We ran HSE06 on r2SCAN geometries on a Ga atom (neighbours O at 1.82, 1.85, 1.86 and 1.87 Å; nearest metal Ga at 3.05 Å; 5.21 Å from the defect) at an O vacancy holding one H (charge 0; as H on metal; the missing O was bonded to 4 Ga; nearest metals Ga at 1.7 Å, Ga at 2.2 Å, Ga at 2.2 Å, Ga at 2.3 Å and Ga at 3.4 Å) in glassy Ga<sub>2</sub>O<sub>3</sub> (remark: a learned potential made the glass; this form is never the stable one in HSE06) and found that its net s spin on the atom (in its PAW sphere) is 0.004 electrons, its net p spin on the atom (in its PAW sphere) is 0.002 electrons and its net d spin on the atom (in its PAW sphere) is 0.001 electrons.